Calculations on GaPdEu (#62) with PBE yield a largest atomic moment of 6.67 μB, a magnetisation of 0.00 T, a size of the spin polarisation at Fermi level of 0.0 % and a lead of parallel spins over the best other order of -3 meV per magnetic atom.

With r²SCAN, we obtain for TiCsTe2 (#12) a largest atomic moment of 0.97 μB and a size of the spin polarisation at Fermi level of 100 %.

Calculations on EuHfO3 (Imma) with r²SCAN (remark: the magnetic order is undecided) yield a largest atomic moment of 6.72 μB, a magnetisation of 1.20 T and a lead of parallel spins over the best other order of 1 meV per magnetic atom.

With r²SCAN, we obtain for CoY6Te2 (#38) a largest atomic moment of 1.31 μB, a magnetisation of 0.00 T, a size of the spin polarisation at Fermi level of 0.0 % and a lead of parallel spins over the best other order of -16 meV per magnetic atom.